formula	space group	theory	result
MgCu2-type SrAl2	Fd-3m	MACE-MPA-0 (machine-learned potential)	shear modulus (Hill average) 35.04 GPa; Young's modulus (Hill average) 84.11 GPa; elastic constant C11 92.91 GPa; elastic constant C12 23.73 GPa; elastic constant C44 35.34 GPa; Poisson's ratio (Hill average) 0.200
rhombohedral Ge5 Si9	R3m, #160	MACE-MPA-0 (machine-learned potential)	shear modulus (Hill average) 45.80 GPa; Young's modulus (Hill average) 115.3 GPa; elastic constant C11 150.0 GPa; elastic constant C12 50.42 GPa; elastic constant C13 39.23 GPa; elastic constant C33 159.8 GPa